Q: What does r2SCAN give for Rh12InSb10Se13(10-11) [P3, #143] (remark: on the SbSe5 side of (10−11), next to Rh)?
A: The r²SCAN co-adsorption energy of adjacent H2 fragments is -0.74 eV.

Q: What does r²SCAN+rVV10 give for ordered Rb0.75Li0.25Si [P2_13, #198]?
A: The formation enthalpy is -0.12 eV per atom.

Task: estimate the PBE0 result for Bi3Y7O10Cl10 [Pm, #6].
Answer: formation enthalpy -2.67 eV per atom

Task: estimate the r2SCAN result for MgCu3LiSi2S7 [Cc, #9].
Answer: bulk modulus B_0 68 GPa

Q: What does r2SCAN give for OsRe3Sc2(11-22) [P6_3/mmc, #194]?
A: The surface energy σ is 2.78 J m⁻².

Task: estimate the HSE06 result for CdCa3O4 [P-3m1, #164].
Answer: calculated minimum vertical gap between the valence and conduction bands 2.25 eV and bandgap calculated with spin–orbit coupling (SOC) 2.24 eV

Task: estimate the r2SCAN result for Ti3Zn2O8 [Cmc2_1, #36].
Answer: density ρ 4.74 g/cc and energy of cohesion 5.84 eV per atom
Experimentally, ZnTi1.5O4 (alloy, spinel, Fd-3m) has a density of 4.52 g/cm³ (X-ray density).

Q: What does HSE06 give for Ba4RbO4 [I4/mmm, #139]?
A: The calculated band gap is 0.00 eV.

Q: What does r2SCAN give for the (01-13) surface of Gd2C [P-3m1]?
A: The surface energy σ is 0.84 J m⁻².

Task: estimate the vdW-DF-cx result for HfSeS [R3m, #160].
Answer: interlayer sliding barrier 2.73 meV/Å^2 and barrier height for layer gliding (at the higher-barrier gap where there are two) 2.73 meV/Å^2

Task: estimate the HSE06 result for In15GaO24 [R-3].
Answer: calculated band gap 2.63 eV

Q: What does r²SCAN+rVV10 give for ordered AlSb0.5As0.5(10-11) [R3m, #160]?
A: The surface energy σ is 0.93 J m⁻².

Q: What does RPBE give for Al5Cu3Ni4MnTi(11-20) [R3m, #160] (remark: on (11−20), N next to Ti, H to Ni and Ti)?
A: The ΔE‡(NH3* dissociation, RPBE) is 0.92 eV and the RPBE transition-state energy for NH3 dissociation is -0.1 eV.

Task: estimate the r2SCAN result for Sn5Ni2 [I4/m, #87].
Answer: density ρ 7.87 g/cc, energy relative to competing phases 53 meV per atom, energy of cohesion 3.72 eV per atom and total DOS at the Fermi energy 0.41 per eV per atom

Task: estimate the r²SCAN+D4 result for Bi2Hg3Sb2 [R3m, #160].
Answer: formation enthalpy 0.03 eV per atom

Q: What does r2SCAN give for Ir7Ni [Fm-3m, #225]?
A: The formation enthalpy is 0.01 eV per atom.

Q: What does r2SCAN give for ReSm3O8 [P2_1/c, #14]?
A: The bulk modulus B_0 is 152 GPa.

Task: estimate the r2SCAN result for WTa3SnBi3O16 [C2, #5].
Answer: density ρ 8.64 g/cc, energy relative to competing phases 12 meV per atom and energy of cohesion 5.97 eV per atom

Task: estimate the a search for hops corrected in HSE06 (with a learned potential, which alone relaxed some or all structures) result for Bi2Mg4O9 [P-3c1] (ion: Cu, by: interstitial, directions: 1).
Answer: HSE06 diffusion barrier for interstitial copper along the most favourable path 1.03 eV

Task: estimate the r²SCAN+rVV10 result for Mo2AgLi5Te3Se4 [P312, #149].
Answer: formation enthalpy -0.81 eV per atom

Task: estimate the learned potential, on a structure that it relaxed and DFT didn't result for Ga2SiO5(110) [Pnnm, #58] (slab: large).
Answer: ΔE_H* (MLFF energy and relaxation, not DFT-relaxed) 1.02 eV

Task: estimate the r²SCAN+rVV10 result for bismuth arsenate [C2/c, #15].
Answer: density ρ 8.59 g/cc, energy relative to competing phases 127 meV per atom and energy of cohesion 4.21 eV per atom
Experiment gives BiAsO4 (phase not stated) a density of 7.14 g/cm³.

Task: estimate the a fit to the RPA's screening (on r²SCAN's bands) result for cubic cesium cadmium bromide.
Answer: inverse range of the dielectric screening 1.19 Å⁻¹

Q: What does r2SCAN give for the (001) surface of TiPd2 [I4/mmm]?
A: The WF is 4.60 eV.

Q: What does r²SCAN+rVV10 give for CsCdHfPSe2 [Cmcm]?
A: The G is 24 GPa and the Young's modulus E is 60 GPa.

Task: estimate the HSE06 result for niobium pentoxide [Pmmn, #59].
Answer: calculated band gap 3.88 eV
Measurements on Nb2O5 (phase not stated) find a band gap of 3.4 eV (n-type).

Task: estimate the r2SCAN result for Mg15NiSi16As32 [P2].
Answer: net spin moment 0.00 μ_B/atom

Q: What does r²SCAN+U+rVV10 give for Ca2NiF6 [P-3]?
A: The bulk modulus B_0 is 105 GPa.

Task: estimate the r2SCAN result for Co3ScB2 [P6/mmm, #191] (spin-restricted).
Answer: density ρ 6.72 g/cc, energy of cohesion 5.55 eV per atom and total DOS at the Fermi energy 0.497 per eV per atom

Q: What does r2SCAN give for Zr3Si21N32 [P-6, #174]?
A: The density ρ is 3.59 g/cc, the energy relative to competing phases is 71 meV per atom and the energy of cohesion is 6.07 eV per atom.

Q: What does r2SCAN give for calcium telluride [F-43m, #216]?
A: The calculated minimum vertical gap between the valence and conduction bands is 3.53 eV.

Task: estimate the r²SCAN+rVV10 result for ScMgCsSe2S(010) [Cmcm, #63].
Answer: semi-local DFT ionization potential (IP) 3.40 eV and electron affinity (semilocal DFT) 1.21 eV